Computed values

We ran LDA on Ta substituting for W in WGeSi (space group I4mm) (20% Ta) and found that its electronic density of states near the Fermi level (within about 0.4 eV) is 0.245 states/eV per atom.